Computed values

rutile SnO2 [P42/mnm], Rh on Sn's site, charge 0, spin 1/2, about D2h symmetry, nucleus: Sn with 6 O at 2.05 to 2.10 Å, 3.7 Å from the atom with the most spin, mean of 4 alike by r2SCAN on HSE06 geometries (remark: the isotropic part lacks core polarization) -> a_iso(¹¹⁹Sn) 47.9 MHz, A_dip(¹¹⁹Sn) (A∥ = A_iso + 2A_dip) 1.12 MHz
monoclinic HfO2 [P21/c, no. 14], Sn_{Hf}–Mg_{Hf} pair, charge -1, spin 1/2, about C1 symmetry, nucleus: Sn with 7 O at 2.04 to 2.36 Å, part of the defect, 2.21 Å from the atom with the most spin by HSE (remark: this charge is never the stable one; the isotropic part lacks core polarization) -> a_iso(¹¹⁹Sn) 117 MHz, A_dip(¹¹⁹Sn) (A∥ = A_iso + 2A_dip) 4.64 MHz